DFT results

5-atom Ta nanocluster on the CH3-capped Si(111) surface, one CH3 per top Si atom, lowest-energy structure found, unreacted with the surface
functional: r2SCAN+rVV10
remark: this method missed its lab check; rests on an intact structure that is metastable against reacting with the surface
E_form per atom (vs. bulk metal): 3.64 eV
energy released per atom on forming the adsorbed cluster from free gas-phase atoms (positive if exothermic): 4.67 eV
dissociation energy into adsorbed 3-atom and 2-atom clusters: 7.32 eV

W6 cluster adsorbed on clean alpha-MoO3(010), lowest-energy structure found, unreacted with the surface
functional: rev-vdW-DF2
remark: the same calculation in r2SCAN+rVV10 missed its lab check; an atom lies within the surface; rests on an intact structure that is metastable against reacting with the surface
E_form per atom (vs. bulk metal): 1.67 eV
energy released per atom on forming the adsorbed cluster from free gas-phase atoms (positive if exothermic): 7.07 eV
dissociation energy into adsorbed 3-atom and 3-atom clusters: -1.92 eV

a 3-atom Ir cluster on bare RuO2(110), lowest form found, unreacted with the surface
functional: RPBE
remark: the same calculation in r2SCAN+rVV10 missed its lab check; the slab's magnetism may be an artefact
E_form per atom (vs. bulk metal): 2.24 eV
energy released per atom on forming the adsorbed cluster from free gas-phase atoms (positive if exothermic): 4.29 eV

Co_3 cluster on the clean Ti-terminated TiN(111) surface, lowest-energy structure found, unreacted with the surface
functional: PBEsol
remark: the same calculation in r2SCAN+rVV10 missed its lab check; the program warned about an electronic state; the slab's magnetism may be an artefact; its magnetic state differs between methods
E_form per atom (vs. bulk metal): 0.49 eV
energy released per atom on forming the adsorbed cluster from free gas-phase atoms (positive if exothermic): 5.33 eV